Calculated properties

The germanium–vacancy pair (v_C–Ge_C) in cubic diamond (carbon) (charge +1, spin 1/2, about C2h symmetry, nucleus: C with 4 C at 1.53 to 1.55 Å, 2.44 Å from the atom with the most spin, mean of 4 alike) was studied in HSE, where its ¹³C isotropic hyperfine parameter a_iso equals 8.73 MHz, its b(¹³C) (where A∥ = a + 2b) equals 2.64 MHz, its net unpaired spin inside the atomic Voronoi polyhedron equals 0.017 electrons, its site-projected net spin of s character (PAW sphere) equals 0.002 electrons and its net p-electron spin within the atom's projector augmented-wave sphere equals 0.012 electrons.
Within DD-PBE0 on HSE06 geometries, C on Si's site next to N on C's site in 3C-SiC (F-43m) (3C polytype, charge 0, spin 1/2, about C3v symmetry, nucleus: C with 1 C at 1.56 Å and 3 Si at 1.91 to 1.94 Å, 1.56 Å from the atom with the most spin, mean of 3 alike) is found to have a ¹³C isotropic hyperfine parameter a_iso of -11.0 MHz, a b(¹³C) (where A∥ = a + 2b) of 0.99 MHz and a net unpaired spin inside the atomic Voronoi polyhedron of 0.012 electrons.